Calculated properties

With hybrid DFT (HSE06), we obtain for Co in an interstitial position (Co_i) in α-Al2O3 (charge +1, spin 1, about S6 symmetry, nucleus: Al with 6 O at 1.83 to 2.03 Å, 2.81 Å from the atom with the most spin, mean of 6 alike) (remark: the isotropic part lacks core polarization) an aluminum-27 A-tensor principal value closest to zero of 1.00 MHz, a principal ²⁷Al hyperfine coupling of second-largest magnitude of -1.53 MHz and an aluminum-27 A-tensor principal value with the largest magnitude of -1.56 MHz.